Simulation summary

a-InGaO (In:Ga = 2:1), In atom (bonded to 5 O; 3.55 Å from the defect) at an O vacancy holding one H (charge -1; as H on metal; the missing O was bonded to 2 In and 1 Ga; nearest metals Ga at 1.9 Å, In at 2.2 Å, In at 2.3 Å, In at 3.0 Å and In at 3.6 Å) by HSE06 on r2SCAN geometries (remark: such values missed their lab check, which had only other elements; a learned potential made the glass; it may ionize in a larger cell; metals trap two of the electrons, and in HSE06 such forms are almost never as stable as charge +1; includes a lasting rearrangement of the glass) → quadrupole coupling C_Q of ¹¹⁵In 259 MHz
amorphous indium gallium zinc oxide with an atomic ratio of In:Ga:Zn = 2:1:3, In atom (bonded to 6 O at 2.12 to 2.59 Å), defect-free, quenched sample 5 by LAK on r2SCAN geometries (remark: such values missed their lab check, which had only other elements; a learned potential made the glass; the sign means little, as η is near 1) → quadrupole coupling C_Q of ¹¹⁵In -181 MHz
amorphous In-Ga oxide (In:Ga = 1:1), In atom (bonded to 5 O; to 4 O without the defect; 3.41 Å from the defect) at an O vacancy (charge +2; the missing O was bonded to 1 In and 2 Ga; nearest metals In at 2.2 Å, Ga at 2.4 Å, Ga at 2.8 Å, In at 2.9 Å and In at 3.4 Å) by HSE06 on r2SCAN geometries (remark: such values missed their lab check, which had only other elements; a learned potential made the glass; includes a lasting rearrangement of the glass) → quadrupole coupling C_Q of ¹¹⁵In 303 MHz
amorphous In₂O₃ (a-In₂O₃), In atom (bonded to 4 O at 2.04 to 2.12 Å) (the lower in coupling of 2 such), defect-free, quenched sample 7 by r2SCAN with semicore states (remark: such values missed their lab check, which had only other elements; a learned potential made the glass) → quadrupole coupling C_Q of ¹¹⁵In 181 MHz
amorphous indium gallium zinc oxide with an atomic ratio of In:Ga:Zn = 3:2:1, In atom (neighbours O at 2.10, 2.13, 2.14 and 2.34 Å; H at 1.77 Å; nearest metal Zn at 2.93 Å; 1.77 Å from the defect) at an O vacancy holding one H (charge -1; as H on metal; the missing O was bonded to 2 In, 1 Ga and 1 Zn; nearest metals Ga at 1.6 Å, In at 2.1 Å, In at 2.2 Å, Zn at 2.9 Å and Zn at 3.0 Å) by LAK on r2SCAN geometries (remark: such values missed their lab check, which had only other elements; a learned potential made the glass; it may ionize in a larger cell; metals trap two of the electrons, and in HSE06 such forms are almost never as stable as charge +1; the sign means little, as η is near 1) → quadrupole coupling C_Q of ¹¹⁵In 374 MHz, field-gradient asymmetry η 0.99
a-InGaO (In:Ga = 3:1), In atom (bonded to 5 O; 2.94 Å from the defect) at an O vacancy holding two H (charge +2; as one H on metal and a hydroxyl; the missing O was bonded to 3 In and 1 Ga; nearest metals Ga at 2.0 Å, In at 2.1 Å, In at 2.2 Å, In at 2.4 Å and In at 3.6 Å) by r2SCAN (remark: such values missed their lab check, which had only other elements; a learned potential made the glass) → quadrupole coupling C_Q of ¹¹⁵In 232 MHz, field-gradient asymmetry η 0.78
a-InZnO (In:Zn = 5:1), In atom (bonded to 5 O at 2.05 to 2.29 Å), defect-free, quenched sample 3 by r2SCAN with semicore states (remark: such values missed their lab check, which had only other elements; a learned potential made the glass) → quadrupole coupling C_Q of ¹¹⁵In -173 MHz
a-InZnO (In:Zn = 2:1), In atom (bonded to 5 O; to 6 O without the defect; 2.35 Å from the defect) at an O vacancy (charge +2; the missing O was bonded to 4 In; nearest metals In at 2.3 Å, In at 2.4 Å, In at 2.5 Å, In at 2.8 Å and Zn at 3.4 Å) by LAK on r2SCAN geometries (remark: such values missed their lab check, which had only other elements; a learned potential made the glass) → quadrupole coupling C_Q of ¹¹⁵In -202 MHz
amorphous InGaZnO4, In atom (bonded to 5 O; 3.90 Å from the defect) at an O vacancy holding two H (charge 0; as one H on metal and a hydroxyl; the missing O was bonded to 3 In; nearest metals In at 2.0 Å, In at 2.2 Å, In at 2.3 Å, Zn at 3.0 Å and In at 3.2 Å) by HSE06 on r2SCAN geometries (remark: such values missed their lab check, which had only other elements; a learned potential made the glass; includes a lasting rearrangement of the glass; the sign means little, as η is near 1) → quadrupole coupling C_Q of ¹¹⁵In 286 MHz
a-InZnO (In:Zn = 1:1), In atom (bonded to 5 O and 1 H; to 6 O without the defect; 2.07 Å from the defect) at an O vacancy holding one H (charge -1; as H on metal; the missing O was bonded to 3 In; nearest metals In at 2.1 Å, In at 2.2 Å, In at 2.3 Å, Zn at 3.1 Å and Zn at 3.2 Å) by r2SCAN (remark: such values missed their lab check, which had only other elements; a learned potential made the glass; it may ionize in a larger cell; metals trap two of the electrons, and in HSE06 such forms are almost never as stable as charge +1; the sign means little, as η is near 1) → quadrupole coupling C_Q of ¹¹⁵In -120 MHz, field-gradient asymmetry η 0.93
amorphous indium gallium zinc oxide with an atomic ratio of In:Ga:Zn = 10:1:1, In atom (bonded to 6 O; 3.48 Å from the defect) at an O vacancy holding one H (charge +1; as H on metal; the missing O was bonded to 2 Ga and 1 Zn; nearest metals Ga at 1.8 Å, Zn at 1.9 Å, Ga at 2.8 Å, Ga at 3.2 Å and In at 3.5 Å) by LAK on r2SCAN geometries (remark: such values missed their lab check, which had only other elements; a learned potential made the glass) → quadrupole coupling C_Q of ¹¹⁵In -276 MHz
a-InGaO (In:Ga = 1:2), In atom (bonded to 5 O; 3.20 Å from the defect) at interstitial H (charge +1; as a hydroxyl; nearest metals Ga at 2.4 Å, In at 2.6 Å, Ga at 3.1 Å, Ga at 3.2 Å and In at 3.2 Å) by LAK on r2SCAN geometries (remark: such values missed their lab check, which had only other elements; a learned potential made the glass; includes a lasting rearrangement of the glass) → quadrupole coupling C_Q of ¹¹⁵In 164 MHz
amorphous indium gallium zinc oxide with an atomic ratio of In:Ga:Zn = 2:1:2, In atom (bonded to 5 O; 3.53 Å from the defect) at interstitial H (charge +1; as a hydroxyl; nearest metals Zn at 2.3 Å, Ga at 2.5 Å, Zn at 2.5 Å, In at 2.7 Å and Ga at 2.9 Å) by LAK on r2SCAN geometries (remark: such values missed their lab check, which had only other elements; a learned potential made the glass) → quadrupole coupling C_Q of ¹¹⁵In 224 MHz
a-InZnO (In:Zn = 1:2), In atom (bonded to 4 O; to 5 O without the defect; 2.70 Å from the defect) at an O vacancy (charge 0; the missing O was bonded to 2 In and 2 Zn; nearest metals In at 1.8 Å, Zn at 1.8 Å, Zn at 2.5 Å, In at 2.7 Å and Zn at 3.1 Å) by r2SCAN (remark: such values missed their lab check, which had only other elements; a learned potential made the glass) → quadrupole coupling C_Q of ¹¹⁵In -102 MHz, field-gradient asymmetry η 0.68
amorphous In-Zn oxide (In:Zn = 1:5), In atom (bonded to 6 O; to 5 O without the defect; 3.19 Å from the defect) at interstitial H (charge -1; as a hydroxyl; nearest metals Zn at 2.4 Å, Zn at 2.4 Å, Zn at 2.6 Å, Zn at 2.8 Å and In at 2.9 Å) by r2SCAN (remark: such values missed their lab check, which had only other elements; a learned potential made the glass; it may ionize in a larger cell; metals trap two of the electrons, and in HSE06 such forms are almost never as stable as charge +1; the sign means little, as η is near 1) → quadrupole coupling C_Q of ¹¹⁵In -295 MHz, field-gradient asymmetry η 0.96
amorphous In-Ga-Zn oxide (In:Ga:Zn = 1:1:2), In atom (bonded to 5 O; 3.85 Å from the defect) at an O vacancy (charge 0; the missing O was bonded to 1 In and 2 Zn; nearest metals Zn at 1.6 Å, Zn at 1.6 Å, In at 2.1 Å, Zn at 2.8 Å and In at 3.0 Å) by r2SCAN (remark: such values missed their lab check, which had only other elements; a learned potential made the glass; the sign means little, as η is near 1) → quadrupole coupling C_Q of ¹¹⁵In -163 MHz, field-gradient asymmetry η 0.91
amorphous indium gallium zinc oxide with an atomic ratio of In:Ga:Zn = 2:1:1, In atom (bonded to 6 O; 3.62 Å from the defect) at an O vacancy with one H 2.2 Å away (charge -1; as H on metal; the missing O was bonded to 1 In and 2 Ga; the metals nearest to the vacant site are Ga at 1.0 Å, Ga at 1.8 Å, In at 2.7 Å, In at 3.0 Å and Zn at 3.4 Å) by r2SCAN (remark: such values missed their lab check, which had only other elements; a learned potential made the glass; metals trap two of the electrons, and in HSE06 such forms are almost never as stable as charge +1) → quadrupole coupling C_Q of ¹¹⁵In -194 MHz, field-gradient asymmetry η 0.42
amorphous indium gallium zinc oxide with an atomic ratio of In:Ga:Zn = 4:1:1, In atom (bonded to 5 O; 3.19 Å from the defect) at an O vacancy holding two H (charge +2; as one H on metal and a hydroxyl; the missing O was bonded to 3 In; nearest metals In at 2.1 Å, In at 2.1 Å, In at 2.2 Å, In at 3.0 Å and In at 3.5 Å) by HSE06 on r2SCAN geometries (remark: such values missed their lab check, which had only other elements; a learned potential made the glass; the structure isn't a minimum in HSE06) → quadrupole coupling C_Q of ¹¹⁵In 257 MHz
amorphous indium gallium zinc oxide with an atomic ratio of In:Ga:Zn = 1:4:1, In atom (bonded to 5 O; 2.42 Å from the defect) at interstitial H (charge -1; as a hydroxyl; nearest metals In at 2.4 Å, Ga at 2.5 Å, Ga at 2.7 Å, In at 2.8 Å and In at 2.8 Å) by LAK on r2SCAN geometries (remark: such values missed their lab check, which had only other elements; a learned potential made the glass; metals trap two of the electrons, and in HSE06 such forms are almost never as stable as charge +1; includes a lasting rearrangement of the glass) → quadrupole coupling C_Q of ¹¹⁵In 231 MHz
amorphous indium gallium zinc oxide with an atomic ratio of In:Ga:Zn = 5:1:3, In atom (bonded to 6 O; 2.82 Å from the defect) at interstitial H (charge -1; as a hydroxyl; nearest metals Zn at 2.5 Å, Zn at 2.8 Å, In at 2.8 Å, In at 2.8 Å and Zn at 2.8 Å) by r2SCAN (remark: such values missed their lab check, which had only other elements; a learned potential made the glass; it may ionize in a larger cell; metals trap two of the electrons, and in HSE06 such forms are almost never as stable as charge +1; includes a lasting rearrangement of the glass) → quadrupole coupling C_Q of ¹¹⁵In 295 MHz, field-gradient asymmetry η 0.32
amorphous indium gallium zinc oxide with an atomic ratio of In:Ga:Zn = 1:2:1, In atom (bonded to 6 O; 3.86 Å from the defect) at an O vacancy (charge +2; the missing O was bonded to 1 In and 2 Ga; nearest metals In at 2.4 Å, Ga at 2.4 Å, Zn at 2.7 Å, Zn at 2.8 Å and Zn at 3.0 Å) by LAK on r2SCAN geometries (remark: such values missed their lab check, which had only other elements; a learned potential made the glass) → quadrupole coupling C_Q of ¹¹⁵In 144 MHz
amorphous indium gallium zinc oxide with an atomic ratio of In:Ga:Zn = 3:1:2, In atom (bonded to 5 O; to 6 O without the defect; 3.72 Å from the defect) at an O vacancy with one H 2.0 Å away (charge -1; as H on metal; the missing O was bonded to 3 In; the metals nearest to the vacant site are In at 1.7 Å, In at 1.7 Å, In at 2.2 Å, Ga at 3.6 Å and Ga at 3.6 Å) by LAK on r2SCAN geometries (remark: such values missed their lab check, which had only other elements; a learned potential made the glass; metals trap two of the electrons, and in HSE06 such forms are almost never as stable as charge +1) → quadrupole coupling C_Q of ¹¹⁵In -333 MHz
amorphous indium gallium zinc oxide with an atomic ratio of In:Ga:Zn = 3:1:1, In atom (bonded to 6 O; 3.28 Å from the defect) at an O vacancy holding two H (charge 0; as two H on metals; the missing O was bonded to 1 In and 2 Ga; nearest metals Ga at 2.0 Å, Ga at 2.2 Å, In at 2.7 Å, In at 3.4 Å and In at 3.6 Å) by HSE06 on r2SCAN geometries (remark: such values missed their lab check, which had only other elements; a learned potential made the glass) → quadrupole coupling C_Q of ¹¹⁵In 170 MHz
amorphous In-Ga-Zn oxide (In:Ga:Zn = 5:1:6), In atom (bonded to 5 O; 3.00 Å from the defect) at interstitial H (charge +1; as a hydroxyl; nearest metals Zn at 2.4 Å, Zn at 2.4 Å, In at 2.6 Å, Ga at 2.7 Å and In at 2.9 Å) by HSE06 on r2SCAN geometries (remark: such values missed their lab check, which had only other elements; a learned potential made the glass) → quadrupole coupling C_Q of ¹¹⁵In 211 MHz
amorphous indium gallium zinc oxide with an atomic ratio of In:Ga:Zn = 1:1:4, In atom (bonded to 6 O and 1 H; to 6 O without the defect; 1.97 Å from the defect) at interstitial H (charge -1; as H on metal; nearest metals Zn at 1.7 Å, In at 2.0 Å, Zn at 2.8 Å, In at 3.3 Å and Zn at 3.4 Å) by r2SCAN (remark: such values missed their lab check, which had only other elements; a learned potential made the glass; usually not the lowest form at this charge) → quadrupole coupling C_Q of ¹¹⁵In 158 MHz, field-gradient asymmetry η 0.64